Within RPBE, an B atom in an interstitial site at the Σ11 (113) symmetric tilt grain boundary with tilt axis [1-10] in fluorite CoSi2 (A = 0.94 nm² per solute) (remark: not checked against measurements; it's nearly two separate defects in one place; on the faces it's nearly two separate defects; the fracture surfaces are metastable; may depend strongly on the coverage) is found to have a solute-induced change in the work of separation per solute atom in the Rice-Wang model, lowest-energy site on either fracture surface (negative = embrittling) of -0.84 eV.
Within HSE06 on r2SCAN geometries, an In atom (with a share of the trapped electrons; neighbours O at 2.15, 2.23, 2.23 and 2.38 Å; nearest metal Ga at 2.70 Å; 1.59 Å from the defect) at an O vacancy with one H 2.5 Å away (charge -1; as H on metal; the missing O was bonded to 2 In, 1 Ga and 1 Zn; the metals nearest to the vacant site are In at 1.6 Å, Ga at 1.7 Å, Zn at 2.3 Å, In at 2.6 Å and In at 3.5 Å) in amorphous In-Ga-Zn oxide (In:Ga:Zn = 2:3:1) (remark: such values missed their lab check, which had only other elements; a learned potential made the glass; metals trap two of the electrons, and in HSE06 such forms are almost never as stable as charge +1) is found to have a ¹¹⁵In quadrupolar coupling constant C_Q of -253 MHz and an EFG tensor asymmetry of 0.65.
A gain peak (mostly the antisymmetric C-H stretch of CH3 bonded to Pt) in the infrared difference spectrum (after less before, reacting groups only, field normal to the surface, 20 cm-1 line width) of the step Pt(MeCp)Me3 → Pt(MeCp)Me2* + Me* on pristine Mo(110) slab (simulation cell of 1.1 nm²) was studied in r2SCAN+rVV10 (remark: not checked against measurements; other bonds also changed, which the equation doesn't show; the product may have lower forms), where its height-matched single-line IR intensity gained per simulation cell equals 1.2 km/mol.
Within ωB97M-V without VV10//ωB97X-D3(BJ), gaseous Co(MeCp)(C4H6) (name: (butadiene)(methylcyclopentadienyl)cobalt) (remark: not checked against measurements) is found to have a mean static electronic polarisability of 20.2 Å3.
Within ωB97M-V/SMD//B3LYP-D4, the aqueous-phase intermediate of Si-N bond breaking in cluster Si(OH)3-NHSiH3 (Si3N4 model) by H3PO4 (6 further explicit waters, etchant at 1 mol/L, associative path; at this point: adduct) is found to have a Wiberg bond index of the Si–N bond to the leaving group of 0.41, a central Si atomic charge (IAO) of 1.85 e and a leaving N atom charge (IAO) of -0.93 e.
hexagonal Co [P6_3/mmc] ((10-10) biaxial tension, equal in-plane strains, zero out-of-plane normal stress) was studied in DFT-PBEsol, where its biaxial modulus in the linear elastic regime equals 451 GPa.
Within r2SCAN with a full core hole, an O atom (neighbours Ga at 1.85 Å (which has 4 O), Zn at 1.99 Å (4 O), In at 2.07 Å (4 O); 2.1 Å from the defect) at an O vacancy (charge +2; the missing O was bonded to 2 In and 1 Zn; nearest metals In at 2.5 Å, In at 2.5 Å, Zn at 2.6 Å, Ga at 2.7 Å and Ga at 3.4 Å) in a-In–Ga–Zn–O with cation ratio In:Ga:Zn = 2:1:1 (1 eV smearing, energy calibration from the experimental ZnO peak position) (remark: such values missed their lab check; a learned potential made the glass) is found to have an O K-edge XANES onset energy at σ = 0.25 Mb of 531.91 eV, a center of mass of the O K-edge XAS spectrum between 528 and 548 eV of 538.72 eV, a photon energy of the 1st of 3 absorption maxima at the oxygen K edge of 533.8 eV, an energy of the 2nd of 3 peaks in the O K-edge XANES of 542.6 eV and a position of the 3rd of 3 oxygen K-edge X-ray absorption peaks of 545.8 eV.
The reaction SiH4(g) + H* → SiH3* + H2(g) (exchange with a surface group; the molecule's Si atom gives one of its own H atoms to the leaving group, and takes the surface's) at a surface Si atom on 3C-SiC(001)-2×1:H (surface supercell of 1.52 nm²) was studied in transition-state theory on RPBE//r2SCAN+rVV10 (remark: not checked against measurements), where its log10 of the number of barrier crossings per second per free site from the gas at 1 Torr, 1100 °C equals -2.9, its log10 of the number of barrier crossings per second per free site from the gas at 1 Torr, 1350 °C equals -1.4 and its log10 of the number of barrier crossings per second per free site from the gas at 1 Torr, 1600 °C equals -0.3.
A Si dangling bond (backed by three Si, a centre of the Pb family) with added S near the interface of SiO2 on Si(001) (model 3) (0.9 Å into the Si from interface 1) was studied in hybrid DFT (HSE06) (remark: one site in one model; a lower structure may be missing; the passivant also bonds to other atoms; its rebonding leaves an atom further out short of a bond; this method missed its lab check), where its +1/0 CTL with respect to the VBM of Si equals 0.25 eV.
Si3H8(ads) → SiH3SiH2SiH2(ads) + H(ads) over Cl-precovered (7.2 per nm²) Ru/Si-terminated RuSi(110) of the CsCl type (A = 0.97 nm²) was studied in harmonic transition-state theory on RPBE//rev-vdW-DF2 (remark: the barrier may be too high, as the path starts above the reactants' lowest state; the saddle has no imaginary mode on a rigid slab; the surface itself rearranges; the layer rearranges into a higher form than its reference, and a lower one may exist; any barrier to entering the layer is left out; the saddle is mainly another motion than the bond's breaking), where its log10 of the reactive sticking coefficient at 300 °C, neglecting site blocking by the layer equals -15.8.
Within BEEF-vdW on rev-vdW-DF2 geometries, an ordered monolayer of the carboxylic acid C8H8O2 (R-COOH → RCOO* + H*, R = benzyl, H* on a surface anion) on bare rutile TiO2(110) (3.49 molecules/nm², 2 per cell) (remark: this kind of calculation missed its lab check; sensitive to the slab's thickness; such changes were mostly too negative) is found to have a coating-induced vacuum level shift without band bending of -0.91 eV.
Within r2SCAN+rVV10, the band of the Si-O stretch of OH bonded to Hf and Si (one mode per cell) at the reacting site before the step O-HfCl3* + HCOOH → O-HfCl2(O2CH)* + HCl (earlier: HfCl4 binds at O-H and loses Cl as HCl) on α-cristobalite SiO2(101) with 4.9 single silanols per nm² (1.6 nm² cell) (remark: such values missed their lab check in r2SCAN+rVV10; less sure, as it couples to atoms that were held) is found to have a harmonic frequency of 829 cm^-1 and a harmonic vibrational frequency upon H-to-D isotopic substitution of 809 cm^-1.
Within transition-state theory on r2SCAN+rVV10 with PBEsol's prefactor, a single W atom adsorbed at the B step edge (triangular microfacet) of Ru(0001) (remark: this method missed its lab check on barriers; the adatom is metastable, as it's lower once it enters or rearranges the surface; the program warned about an electronic state; the slab's magnetism may be an artefact; the prefactor is assumed, and may be tenfold off) is found to have an exchange rate per path for step descent at 25 °C of 44000 s⁻¹, an exchange rate per path for step descent at 100 °C of 1.6e+06 s⁻¹, an exchange rate per path for step descent at 250 °C of 9.3e+07 s⁻¹ and an exchange rate per path for step descent at 400 °C of 8.9e+08 s⁻¹.
Within HSE06 on r2SCAN geometries, an In atom (bonded to 5 O; 3.64 Å from the defect) at interstitial H (charge -1; as H on metal; nearest metals In at 1.8 Å, Ga at 2.5 Å, Zn at 2.7 Å, In at 3.0 Å and Ga at 3.1 Å) in a-In–Ga–Zn–O with cation ratio In:Ga:Zn = 3:2:1 (remark: such values missed their lab check, which had only other elements; a learned potential made the glass; usually not the lowest form at this charge) is found to have a ¹¹⁵In quadrupolar coupling constant C_Q of 205 MHz.
Within G0W0@ωB97X-D3(BJ)//ωB97X-D3(BJ), gaseous Mn(OH)2 (name: dihydroxomanganese) (remark: not checked against measurements) is found to have a BE of occupied level 7 (levels counted from the highest, degeneracies grouped) of 13.0 eV, a BE of occupied level 8 (levels counted from the highest, degeneracies grouped) of 13.3 eV, a BE of occupied level 9 (levels counted from the highest, degeneracies grouped) of 13.7 eV, a BE of occupied level 10 (levels counted from the highest, degeneracies grouped) of 15.5 eV, a BE of occupied level 11 (levels counted from the highest, degeneracies grouped) of 15.8 eV and a BE of occupied level 12 (levels counted from the highest, degeneracies grouped) of 16.4 eV.
An Al atom (bonded to 3 H and N, and to 3 Cu of the surface) of intact adsorbed AlH3(NEtMe2) on pristine copper (111) substrate (1.14 nm⁻² coverage) was studied in PBEsol ΔSCF on r2SCAN+rVV10 geometries (remark: not checked against measurements; at best metastable, as a reacted form is lower), where its core-level Al 2p3/2 binding-energy shift (relative to Al bonded to 3 H and N in gaseous AlH3(NEtMe2), after adding the adsorbate-free surface's work function) equals -0.23 eV.
Silver at the gallium position (AgGa) in wurtzite GaN (charge +1, spin 3/2, about C3v symmetry, nucleus: Ga with 4 N at 1.94 to 1.95 Å, 3.23 Å from the atom with the most spin, mean of 3 alike) was studied in hybrid DFT (HSE06) (remark: the isotropic part lacks core polarization), where its smallest-magnitude principal value of the ⁶⁹Ga hyperfine tensor equals -21.1 MHz, its gallium-69 hyperfine parameter along the principal axis of second-strongest coupling equals -22.5 MHz and its ⁶⁹Ga principal hyperfine coupling constant (largest in magnitude) equals -23.5 MHz.
An O atom (bonded to 3 Ga; 2.82 Å from the defect) at interstitial H (charge -1; as a hydroxyl; nearest metals Ga at 2.3 Å, Zn at 2.4 Å, Zn at 2.6 Å, Zn at 2.7 Å and Zn at 2.9 Å) in amorphous Ga-Zn oxide (Ga:Zn = 1:1) was studied in DFT (r2SCAN) (remark: such values missed their lab check; a learned potential made the glass; metals trap two of the electrons), where its ¹⁷O quadrupolar coupling constant C_Q equals 6.11 MHz and its EFG tensor asymmetry equals 0.27.
Within LAK on r2SCAN geometries, a Ga atom (with a share of the trapped electrons; neighbours O at 1.93, 1.96 and 2.01 Å; nearest metal Zn at 2.57 Å; 1.7 Å from the defect) at an O vacancy holding one H (charge -1; as H on metal; the missing O was bonded to 1 Ga and 3 Zn; nearest metals Zn at 1.3 Å, Ga at 1.7 Å, Zn at 2.0 Å, Zn at 2.1 Å and Zn at 3.2 Å) in amorphous GaZnO_x (Ga/Zn = 1/2) (remark: such values missed their lab check; a learned potential made the glass; it may ionize in a larger cell; metals trap two of the electrons, and in HSE06 such forms are almost never as stable as charge +1) is found to have a ⁷¹Ga quadrupolar coupling constant C_Q of -29.4 MHz and an EFG tensor asymmetry of 0.39.
The reaction Si-C + H2S → Si-SH + H-C of one molecule with one Si-C bond in organosilicate glass (SiCOH) with CH2 as a quarter of its bridges (modelled as Si32C16O48H32) (at one 1.86 Å bond picked as typical, with the attacked Si bonded to 2 O and 2 C, and the leaving C to 2 H and 2 Si at angles of 107°, 110° and 115° to the bond) was studied in r2SCAN+rVV10 (remark: this method missed its lab check on reaction energies; the glass is a bond-switching model), where its overall reaction energy from the free gas molecule and guest-free glass to the product (negative if downhill) equals 0.52 eV.
Within r2SCAN on HSE06 geometries, a defect pair of tin at the gallium position and beryllium at the gallium position (SnGa–BeGa) in β-Ga2O3 (charge +1, spin 1/2, on the Ga site with 4 O at a mean 1.84 Å and the Ga site with 6 O at a mean 2.00 Å, about Cs symmetry, nucleus: Sn with 6 O at 2.02 to 2.09 Å, part of the defect, 3.58 Å from the atom with the most spin) is found to have an integrated spin magnetization in the atom's Voronoi volume of 0.000 electrons.
Cobalt at the zinc position (CoZn) in rhombohedral ZnInGaO4 [R3m] (ordered host lattice, charge-neutral defect with 3 unpaired electron spins, N_defect = 1 x 10^20 cm^-3) was studied in PBEsol (partly with r2SCAN force constants) + T-matrix and Boltzmann transport (remark: the same calculation in r2SCAN missed its lab check; leaves out scattering by the defect's spin or reorientation; the real, disordered material conducts heat much less well; sensitive to a small gap between the defect's levels), where its lattice thermal conductivity perpendicular to the c axis at room temperature equals 25.3 W m-1 K-1 and its lattice thermal conductivity along the c axis at room temperature equals 16.6 W m-1 K-1.
Within r2SCAN-D4/SMD//B3LYP-D4, the Si–N bond-breaking reaction between OH⁻ and a cluster mimicking silicon nitride (SiF3-NHSiH3) under aqueous conditions (2 extra explicit H2O, [etchant] = 1 M, associative pathway) (remark: this method missed its lab check) is found to have a Gibbs free energy of the reactant complex relative to the separated reactants at 25 °C of -5.4 kJ/mol, a ΔG_TS1 referenced to the separate reactants (Si–O bond making and H transfer, T = 25 °C) of 15.2 kJ/mol, a ΔG of the first intermediate (adduct) vs. separated reactants at 25 °C of -82.7 kJ/mol, a Gibbs free energy of the second transition state (H transfer) relative to the separated reactants at 25 °C of -33.6 kJ/mol, a Gibbs free energy change from the separated reactants to the second intermediate, an adduct, at 25 °C of -33.4 kJ/mol and a G_rel of the product complex (25 °C, reference: infinitely separated reactants) of -106.6 kJ/mol.
Within hybrid DFT (HSE06), a silicon monovacancy near the interface of HfO2 with the (001) face of silicon (1.7 Å inside the Si from Si/HfO2 interface 1 (top (001) face of Si), site with 4 bonds to Si) (remark: one site in one model; the defect moves or rebonds away from this site) is found to have a d_min(Si–Si) across the vacancy, q = -1 of 2.36 Å and a max. Hirshfeld spin per atom (Si, q = -1) of 0.18 Bohr magnetons.